Calculated properties

With RPBE on r2SCAN geometries, we obtain for the recoil ejection of H from the surface of clean Si(100)-p(2×2) buckled-dimer surface after addition of 6.8 HBr per nm² (kick along the outward normal to the H atom, which has 1 H-Si bond to the surface and lies 1.61 Å below the highest atom, 1.18 nm² cell at 0 K) (remark: the same calculation in r2SCAN missed its lab check on differences between elements' cohesive energies) a neutral H removal energy at frozen geometry of 3.41 eV.
With PBEsol on r2SCAN geometries, we obtain for the recoil ejection of MoF from the surface of initially clean Mo(100) with 2.5 F atoms added per nm² (kick along the outward normal to the group MoF as a whole with ligands that it shared with its neighbours, which has 9 Mo-Mo and 1 F-Mo bonds to the surface and whose Mo lies 1.67 Å below the highest atom, 0.79 nm² cell at 0 K) (remark: the same calculation in r2SCAN missed its lab check on differences between elements' cohesive energies) an unrelaxed removal energy of neutral MoF (all atoms fixed) of 8.76 eV.